crystal & case & functional & remark & activation energy of the defect's diffusivity (charge +1, 100 to 400 °C) [eV] & log10 of the diffusivity's Arrhenius prefactor in cm²/s (charge +1, 100 to 400 °C) \\
\hline
H interstitial in 3:1:2 (In:Hf:Zn) amorphous In-Hf-Zn oxide & 145-atom cell, configuration 1 & HSE06 + transition-state theory with r²SCAN prefactors & a learned potential made the glass; the activation energy is too high, to judge by measurements on In-Ga-Zn oxides & 1.11 & -1.9 \\
H interstitial in 3:1:2 (In:Sn:Zn) amorphous In-Sn-Zn oxide & 145-atom cell, configuration 5 & r²SCAN + transition-state theory & a learned potential made the glass; the activation energy is too high, to judge by measurements on In-Ga-Zn oxides & 1.13 & -3.0 \\